Simulation summary

| crystal | space group | theory | result |
|---|---|---|---|
| AlCaRbS3 | No. 63 | r2SCAN+rVV10 | effective hole mass parallel to a 0.45 mₑ; hole effective mass along the b axis 9.8 mₑ; c-axis hole effective mass 15 mₑ |
| BaMg2 | P63/mmc | r²SCAN | spectral reflectance R(λ) at 450 nm 57 %; spectral reflectance R(λ) at 550 nm 59 %; spectral reflectance R(λ) at 633 nm 67 %; spectral reflectance R(λ) at 650 nm 69 % |
| GdRh2Si2 | I4/mmm | r²SCAN | DOS at the Fermi level 0.25 per eV per atom |
| RbSrInO3 | Cmcm | r²SCAN | conduction-band effective mass along c 0.38 mₑ; electron effective mass along [010] 0.38 mₑ; a-axis electron effective mass 0.41 mₑ |
| CoFeTi2 | No. 123 | r²SCAN | ρλ product along the least favorable axis 11.5 ×10⁻¹⁶ Ω m²; transport spin polarisation 68 % |
| GaWNb14 | No. 123 | r²SCAN | real part of the dielectric function at 633 nm -11; ε″(633 nm) 23 |
| Pd7YTe2 | No. 139 | r²SCAN | E_f -0.52 eV per atom |
| Tl3UCl6 | P21/c | r2SCAN+U | E_f -1.62 eV per atom |
| Zr2ZnGa | P4/mmm | r²SCAN | interband ε_2 at 3 eV 16; interband ε_2 at 5 eV 8.6 |
| Pt3Te2 | C2/c | r²SCAN | interband ε_2 at 3 eV 14; interband ε_2 at 5 eV 9.5 |
| Y2NS | No. 160 | r²SCAN | L* (CIELAB colour) 62; color coordinate a* -6; CIELAB b* 15; colour coordinate C* (CIELAB) 16 |
| CrTi3P6O24 | No. 146 | HSE06 | calculated bandgap 1.40 eV |
| Al4PdIrCa2 | No. 38 | r²SCAN | V_zz(Pd) 7.16 ×10²¹ V/m²; Pd-site field-gradient asymmetry parameter 0.39; magnitude of the Pd quadrupole coupling constant 114 MHz; highest-frequency Pd NQR line 33.3 MHz |
| BiGa2Rh5Y2 | No. 127 | r²SCAN | cell volume per atom 17.5 Å³/atom |
| NaH5P2O8 | No. 14 | r²SCAN | G-modulus 11.4 GPa; modulus of elasticity 30.4 GPa; Poisson's coefficient ν 0.33; mass density 2.11 g/cm³; inverse volume compressibility 29.3 GPa; A_U 0.63 |
| Cd2Rb3Cl2F5 | No. 139 | r²SCAN | band gap pressure coefficient 62.5 meV/GPa; calculated derivative of the band gap with respect to ln V -2.21 eV; calculated direct-gap volume deformation potential a_V -2.50 eV; inverse volume compressibility 35.3 GPa |
| AuCu2F8 | No. 2 | r2SCAN+rVV10 | cell volume per atom 12.8 Å³/atom |
| IrVNb2 | No. 131 | r²SCAN | interband ε_2 at 3 eV 20; interband ε_2 at 5 eV 13 |
| Ce2La2O5Se2 | No. 139 | HSE06 | calculated bandgap 1.64 eV |
| Ba2UCmO6 | No. 225 | r2SCAN+U | density-of-states mass of conduction electrons 6.6 mₑ; N_c at 300 K 4.3e+20 cm⁻³; CB1–CB2 separation within the CBM spin channel 0.00 eV; spin splitting between the conduction band edges 0.22 eV; hole mass 45 mₑ; valence-band density-of-states effective mass 30 mₑ |
| Rb2ThSe3 | C2/m | r2SCAN+rVV10 | mean atoms-in-molecules (AIM) charge on Rb 0.79 e; mean atoms-in-molecules (AIM) charge on Th 2.26 e; mean atoms-in-molecules (AIM) charge on Se -1.28 e |
| Fr2US3 | C2/m | r2SCAN+rVV10 | electron effective mass m* 16.00 mₑ |
| AlLa2Ge2 | No. 15 | r²SCAN | ⟨μ_spin(La)⟩ including induced moments 0.32 μB |
| AlLi4KO4 | No. 14 | r²SCAN | electron effective mass m* 0.57 mₑ |